Simulation summary

uranium nickel antimonide (U₃Ni₃Sb₄) [I-43d, #220] was studied in r2SCAN, where its net magnetic moment equals 0.6 μB per atom.

C22H20CoN6O10 [P-1] was studied in r²SCAN+rVV10, where its net magnetic moment equals 0.1 μB per atom.

Within r²SCAN+rVV10, PS₄V [C2/m, #12] is found to have a net magnetic moment of 0.0 μB per atom.

AsCo₂NY [Cmcm, #63] was studied in r2SCAN, where its net magnetic moment equals 0.0 μB per atom.

Within r2SCAN, Ni6Cu5Sn [Cmmm] is found to have a net magnetic moment of 0.0 μB per atom.

copper vanadium fluoride (CuVF₆) [I4/mmm, #139] was studied in r2SCAN, where its net magnetic moment equals 0.0 μB per atom.

Within r²SCAN+U, lanthanum nickel oxide (La₄Ni₃O₁₀) [Cmce, #64] is found to have a net magnetic moment of 0.2 μB per atom.

thallium scandium plutonium selenide (Tl₃ScPu₂Se₆) [C2/m, #12] was studied in r²SCAN+rVV10, where its net magnetic moment equals 0.0 μB per atom.

Within r2SCAN, AgO₈TeZr₂ [C2/m, #12] is found to have a net magnetic moment of 0.0 μB per atom.

NbNi₁₅Al₄ intermetallic [P4/mmm, #123] was studied in r2SCAN, where its net magnetic moment equals 0.1 μB per atom.

ordered Hf₀.₈Ti₀.₂N [I4/m, #87] was studied in r2SCAN, where its net magnetic moment equals 0.0 μB per atom.

rubidium europium molybdenum oxide (RbEuMo₂O₈) [P4/nnc, #126] was studied in r2SCAN, where its net magnetic moment equals 0.5 μB per atom.

manganese cobalt germanide (MnCo₅Ge₃) [P6₃/mcm, #193] was studied in r2SCAN, where its net magnetic moment equals 0.6 μB per atom.

cerium cobalt phosphide (CeCoP) [I4₁md, #109] was studied in r2SCAN, where its net magnetic moment equals 0.0 μB per atom.

barium aluminum phosphide (Ba₄AlP₄) [P4₂/nmc, #137] was studied in r²SCAN+rVV10, where its net magnetic moment equals 0.1 μB per atom.

Sr₃Rh₇Cu₂ intermetallic [R-3m, #166] was studied in r2SCAN, where its net magnetic moment equals 0.0 μB per atom.